Calculated properties

| formula | case | method | remark | forward-switching intrinsic Ec, from the steepest gradient of the energy–polarization path [MV/cm] | ideal coercive field from the steepest point of the switching energy profile, backward [MV/cm] |
|---|---|---|---|---|---|
| calcium- and silicon-codoped wurtzite Al₀.₇₅Sc₀.₂₅N, with 2.08% and 2.08% of cation sites occupied, respectively | cell relaxed to zero stress, single Al₃₄Sc₁₂SiCaN₄₈ SQS, all units switched together via the layered hexagonal phase | DFT-PBEsol | the same calculation in r2SCAN+rVV10 missed its lab check; real films switch at far lower fields | 14.5 | 13.6 |
| polar orthorhombic (Pca21) Hf0.5Zr0.5O2 with Al on 6.25% of the cation sites and H on 3.12% of the anion sites | stress-free, one quasi-random Hf15Zr15Al2O62H2 cell, uniform polarization reversal through the tetragonal structure | DFT-r2SCAN | the same calculation in r2SCAN+rVV10 missed its lab check; real films switch at far lower fields | 9.7 | 6.4 |
| polar Pca2₁ Hf₀.₅Zr₀.₅O₂ containing Be on 3.12% of cation sites together with compensating O-site vacancies on 1.56% of O sites | biaxially strained (+2%) (001) film, single Zr₁₆Hf₁₅BeO₆₃ SQS, coherent polarization reversal, O-crossing path through Pbcm (cation planes traversed) | DFT-r2SCAN | the same calculation in r2SCAN+rVV10 missed its lab check; real films switch at far lower fields | 15.4 | 15.0 |
| polar orthorhombic (Pca21) ZrO2 with Sr on 6.25% of the cation sites and W on 6.25% of the cation sites | stress-free, one quasi-random Zr28Sr2W2O64 cell, uniform polarization reversal with oxygen crossing the cation planes, through Pbcm | DFT-r2SCAN | the same calculation in r2SCAN+rVV10 missed its lab check; real films switch at far lower fields | 14.7 | 14.1 |
| orthorhombic Pca2₁ Hf₀.₅Zr₀.₅O₂ | (101) epitaxial film, biaxial strain of -2%, alloy modelled by one Hf₁₆Zr₁₆O₆₄ SQS, spatially uniform switching where the spacer layers turn polar and the polar layers turn into spacers | DFT (LDA) | the same calculation in r2SCAN+rVV10 missed its lab check; real films switch at far lower fields | 13.2 | 15.0 |
| polar Pca2₁ HfO₂ containing Er on 6.25% of cation sites together with compensating O-site vacancies on 1.56% of O sites | biaxially strained (-2%) (111) film, single Hf₃₀Er₂O₆₃ SQS, coherent polarization reversal, O-crossing path through Pbcm (cation planes traversed) | DFT (LDA) | the same calculation in r2SCAN+rVV10 missed its lab check; real films switch at far lower fields | 17.9 | 17.1 |
| polar orthorhombic (Pca21) ZrO2 with Sc on 9.38% of the cation sites and V on 9.38% of the cation sites | stress-free, one quasi-random Zr26Sc3V3O64 cell, uniform polarization reversal with oxygen crossing the cation planes, through Pbcm | DFT-r2SCAN | the same calculation in r2SCAN+rVV10 missed its lab check; real films switch at far lower fields | 14.4 | 10.9 |
| polar Pca2₁ phase of Hf₀.₅Zr₀.₅O₂ with 6.25 cat.% Ge and 6.25 cat.% Ce | fully relaxed at zero stress, one Hf₁₄Zr₁₄Ge₂Ce₂O₆₄ special quasirandom structure, uniform switching path that exchanges the polar and spacer layers | r²SCAN+rVV10 | this method missed its lab check; another path to the same state is lower; real films switch at far lower fields | 9.5 | 11.7 |